{"formula": "P63/mmc K3P(10-10) on P63mc GaN(11-20)", "xc": "r2SCAN+rVV10", "work of separation [J/m²]": 0.74, "shortest distance across [Å]": 2.44, "interface dipole [eV]": -2.25}
{"formula": "WS2 on SbI3", "xc": "HSE06 with r2SCAN's spin-orbit shift", "calculated lower sheet's gap [eV]": 2.416, "calculated upper sheet's gap [eV]": 2.044}